Computed values

We ran HISS on Rb2PdN2O4Cl2 (Cmce) and found that its theoretical minimum vertical band gap is 4.450 eV.